(010)-oriented Y$_{2}$FeC$_{2}$ surface (C2/m, monoclinic), thickness t = 10.0 Å / r2SCAN meta-GGA / mean nearest-neighbour (NN) spacing 2.093 Å / slab thickness between the outermost nuclei 7.540 Å / separation of the closest pair of atoms 1.877 Å
Ca3WO6 (R-3), S substituting for O (site 2 of 2), 1 in 24 / HSE06 hybrid DFT / ΔE$_{sub}$ 2.92 eV